Calculated properties

Measurements on Mg (P63/mmc) find a mean surface energy of 0.79 J/m². With GGA-PBE, we obtain for the (0001) surface of hcp Mg (space group P63/mmc) (5.2 Å film) (remark: doubtful: it includes the strain energy of another functional's geometry) a surface energy of 0.6 J/m².